Simulation summary

When TiTaNb2 in F-43m is calculated with DFT (r2SCAN), the saturation magnetic polarisation Js is 0.21 T and the P(EF) is -1 %.
When Nb2WCo9 in P4/mmm is calculated with DFT (r2SCAN), the saturation magnetic polarisation Js is 0.37 T and the P(EF) is -86 %.
When Li2AgNpCl8 in P-1 is calculated with r2SCAN+U, the saturation magnetic polarisation Js is 0.073 T.
We ran r2SCAN+U+rVV10 on Cs2KMnI6 in P-3m1 and found that its saturation magnetic polarisation Js is 0.10 T and its P(EF) is 100 %.
When tetragonal Heusler Rh2MnSb is calculated with DFT (r2SCAN), the saturation magnetic polarisation Js is 0.85 T and the P(EF) is 5 %.
When β-Li3VF6 is calculated with r2SCAN+U, the saturation magnetic polarisation Js is 0.23 T.
We ran r2SCAN+U on Li5CrCl8 in Cmmm and found that its saturation magnetic polarisation Js is 0.13 T.
When CsMnTc2O8 in C2/m is calculated with DFT (r2SCAN), the saturation magnetic polarisation Js is 0.21 T and the P(EF) is -100 %.
We ran DFT (r2SCAN) on Yb3Pd4Ge4 in Immm and found that its saturation magnetic polarisation Js is 0.035 T and its P(EF) is -42 %.
We ran r2SCAN+rVV10 on La6GeSb2 in Amm2 and found that its saturation magnetic polarisation Js is 0.082 T and its P(EF) is -7 %.
When MgSnVF6 in P-31c is calculated with r2SCAN+U, the saturation magnetic polarisation Js is 0.28 T.
When TiNb14Ir in Cmmm is calculated with DFT (r2SCAN), the saturation magnetic polarisation Js is 0.056 T and the P(EF) is -1 %.
When Ra2PtPuO6 in Fm-3m is calculated with r2SCAN+U, the saturation magnetic polarisation Js is 0.30 T.
We ran DFT (r2SCAN) on Rb2PaWO6 in Fm-3m and found that its saturation magnetic polarisation Js is 0.080 T and its P(EF) is 100 %.
We ran r2SCAN+rVV10 on Rb2Ce2PuS6 in C2/m and found that its saturation magnetic polarisation Js is 0.21 T and its P(EF) is 100 %.
When CaLa2VO6 in R-3 is calculated with r2SCAN+U, the saturation magnetic polarisation Js is 0.088 T.
When LaZn3Ti4O12 in Im-3 is calculated with r2SCAN+U, the saturation magnetic polarisation Js is 0.055 T and the P(EF) is 100 %.
We ran r2SCAN+U on Cs2NaMo3F12 in R-3m and found that its saturation magnetic polarisation Js is 0.32 T.
We ran r2SCAN+U on Mg30MnCrO32 in P4/mmm and found that its saturation magnetic polarisation Js is 0.17 T.
We ran r2SCAN+rVV10 on Cs2PaS3 in Cmcm and found that its saturation magnetic polarisation Js is 0.052 T.
We ran DFT (r2SCAN) on CrNi6Ir in I4/mmm and found that its saturation magnetic polarisation Js is 0.15 T and its P(EF) is -76 %.
We ran DFT (r2SCAN) on Yb2RuOsO6 in C2/m and found that its saturation magnetic polarisation Js is 0.40 T and its P(EF) is -100 %.
When Ni12Ga3Sn in P4/mmm is calculated with DFT (r2SCAN), the saturation magnetic polarisation Js is 0.20 T and the P(EF) is -62 %.
We ran r2SCAN+rVV10 on C15H14Cl2CuN6O2 in P-1 and found that its saturation magnetic polarisation Js is 0.028 T.